## AuPdRhY [Pmmm]
r2SCAN results
formation energy: -0.8 eV/atom

## WMnMg2O6 [P21/c]
r2SCAN+U results
formation energy: -2.5 eV/atom